First-principles data

Hf3STe3Se2 (#1) / optB86b-vdW / density of states within about 0.2 eV of the Fermi level 0.076 states/eV per atom